Computed values

HSE06 run on monoclinic Sc4In3N7 (space group C2/m, #12), +1% axial strain in the [010] direction finished: calculated E_gap = 2.57 eV
r2SCAN run on 6H-ZnSe (space group P63mc), +1.5% uniaxial strain along [1-100] finished: average electron effective mass = 0.13 m_e; vs experimental value: unstrained ZnSe (phase not stated): electron mass = 0.17 m_e (300 K, zincblende and wurtzite not distinguished)
PET-MAD-S 1.6 (machine-learned potential) run on fluorite-type CoSi2, -2% axial strain in the [111] direction finished: lowest Γ-point phonon frequency excluding acoustic modes (imaginary reported as negative) = 303.8 cm-1
PET-OMat-S (machine-learned potential) run on monoclinic Gd2Ru3Fe3Si4 (space group P2/m, #10) finished: V/N = 15.3 Å³ per atom
PBE+U run on Rb2Ni2Nb4O13 (space group C2/m) finished: V/N = 14.5 Å³ per atom
PET-MAD-S 1.6 (machine-learned potential) run on rhombohedral In4GaP3Sb2 (space group R3m, #160) finished: ΔEf = -0.23 eV/atom
PBEsol run on tetragonal PbSrTi2O6 (space group P4mm, #99) finished: ΔEf = -2.81 eV/atom
SevenNet-l3i5 (machine-learned potential) run on tetragonal WGeV (space group I4mm, #107) finished: K0 = 172 GPa
r²SCAN+rVV10 run on monoclinic Tl2Y2S3O (space group Pm, #6), biaxial ε∥ = -1%, (001) plane finished: hole eff. mass (directional harmonic avg.) = 0.419 m_e
r2SCAN run on layered LiNiO2 (space group R-3m, #166) finished: net spin moment = 0.25 Bohr magnetons per atom
SevenNet-l3i5 (machine-learned potential) run on monoclinic SnZn3O4 (space group C2/m, #12) finished: ΔEf = -1.12 eV/atom
PBE run on Sn3Si5Ge8 (space group Cm), Cm order with 29% unlike pairs finished: calculated density = 4.518 g/cm³, mean NN distance = 2.486 angstrom, lattice constant a = 13.62 angstrom, lattice constant b = 4.119 angstrom, length of lattice vector c = 14.34 angstrom, angle between the a and c axes of the conventional cell = 99.92 degrees